## hydroxylated monoclinic HfO2(-111) surface (2.3 terminal OH/nm², 2.3 bridging OH/nm²), surface Hf atom (bonded to 6 O, and to Cl of the adsorbate; 1.8 Å below the adsorbate-free surface's top heavy atom) beside the adsorbed product of the step O-H* + VOCl3 → O-VOCl2* + HCl, coverage 0.76 per nm²
r2SCAN ΔSCF on r2SCAN+rVV10 geometries results
remark: its lab check passed, but had no case like this; the product may have lower forms; less sure for a transition metal in a compound
Hf 4f7/2 binding energy shift relative to the substrate peak: 0.09 eV
initial-state contribution to the Hf 4f7/2 core-level shift relative to the substrate peak: 0.06 eV
final-state component of the Hf 4f7/2 CLS (referenced to the substrate line): 0.03 eV